We ran GGA-PBEsol on tetragonal CdHgOTe (space group P-4, no. 81) (-0.75% biaxial strain in the (001) plane) and found that its E_strain is 0.282 meV atom⁻¹ and its ⟨σ_∥⟩ (tension positive) is -0.220 GPa.

When K4CuAgSbBi (space group Cm) (+1% uniaxial strain along [001]) is calculated with PET-OMAD-S (machine-learned potential), the E_strain is 0.180 meV atom⁻¹ and the uniaxial stress σ (positive in tension) is 0.176 GPa.

When tetragonal CoPtPdNi5 (space group P4/mmm, no. 123) (-1% uniaxial strain along [110]) is calculated with SevenNet-l3i5 (machine-learned potential), the E_strain is 0.665 meV atom⁻¹ and the uniaxial stress σ (positive in tension) is -1.750 GPa.

When hexagonal NbAu2 (space group P6/mmm, no. 191) (-4.5% biaxial strain in the (11-20) plane, other dimensions held) is calculated with PET-MAD-S 1.6 (machine-learned potential), the E_strain is 95.36 meV atom⁻¹ and the ⟨σ_∥⟩ (tension positive) is -23.40 GPa.